Q: What does rev-vdW-DF2 give for MoS₂ (2H, freestanding monolayer, 4% biaxial tension) with Nb in place of one Mo atom (remark: a lower bound, as the guest's own compounds aren't counted; not checked against measurements)?
A: The E_f (q = 0, Mo-rich, μ_Nb = μ(bcc Nb)) is -0.84 eV and the E_f (q = 0, S-rich, μ_Nb = μ(bcc Nb)) is -3.38 eV.